{"formula": "trigonal Cs₃FI₂", "sg": "P3̄m1", "xc": "GGA-PBEsol", "lowest optical phonon at the zone centre (negative if imaginary) [cm⁻¹]": 32.52, "mean electronic relative permittivity": 2.923, "long-wavelength refractive index (mean over directions)": 1.710, "birefringence (extraordinary less ordinary index)": 0.026}
{"formula": "rhombohedral Cd₂HgBe₂Te₅", "sg": "R3m", "xc": "SevenNet-0+D3(BJ) (machine-learned potential)", "shear modulus (Hill average) [GPa]": 9.86, "Young's modulus (Hill average) [GPa]": 27.61, "elastic constant C11 [GPa]": 57.08, "elastic constant C12 [GPa]": 38.71, "elastic constant C13 [GPa]": 34.31, "elastic constant C33 [GPa]": 93.55}